According to DFT (PBEsol), zinc blende GaN co-doped with 8.33% Ca and 8.33% Si on the cation sites (fully relaxed Ga40Ca4Si4N48 supercell, one special quasi-random structure) (remark: not checked against measurements) has an energy relative to the wurtzite phase of -5.2 meV per formula unit. At the DFT (PBEsol) level, zincblende Al0.75Sc0.25N with 2.08% of the cations replaced by Zn and 2.08% of the anions by O (fully relaxed Al35Sc12ZnN47O supercell, one special quasi-random structure) (remark: not checked against measurements) shows an energy relative to the wurtzite phase of 92.2 meV per formula unit.